At the r²SCAN+rVV10 level, interstitial Ag in PbZn6Ga8Se20 (I-4) shows a volume that one added Ag atom takes up of 31.3 Å³ and a change of the cell's net moment with one Ag atom added of 1 μB.

According to r2SCAN, ZrIrAu (Cmcm) has a density of 14.90 g/cm³, an energy above competing phases of 124 meV/atom, a cohesive energy of 6.04 eV/atom and a states at Fermi level of 0.58 per eV per atom.